Calculated properties

4H-SiC [P63mc], Be on Si's site next to vanadium (V, which isn't a vacancy) on Si's site, 4H polytype, charge -1, on the Si site with 4 C at 1.88 to 1.89 Å and the Si site with 4 C at 1.89 to 1.90 Å
functional: r²SCAN
remark: such values missed their lab check
Si 2p binding-energy shift from the defect-free crystal in the initial-state approximation (average of 2 atoms 3.4 Å from the defect center): -0.59 eV
initial-state ΔBE(Si 2p) vs. defect-free crystal (single atom at r = 3.7 Å from defect center): -0.52 eV
Si 2p binding-energy shift from the defect-free crystal in the initial-state approximation (average of 2 atoms 4.0 Å from the defect center): -0.61 eV
Si 2p binding-energy shift from the defect-free crystal in the initial-state approximation (average of 2 atoms 4.3 Å from the defect center): -0.58 eV

zircon-type HfSiO<sub>4</sub>, oxygen divacancy, charge -2
functional: r²SCAN
remark: such values missed their lab check; the frozen core may make Si's shifts 10 to 20% too large
initial-state Si 2p BE shift vs. pristine bulk (one atom at 2.0 Å from the defect center, lower-valued of 2 distinct environments there): -1.36 eV
initial-state Si 2p core-level binding energy shift relative to the pristine crystal for an atom 2.0 Å from the defect center (higher value of 2 inequivalent site types at that distance): -1.24 eV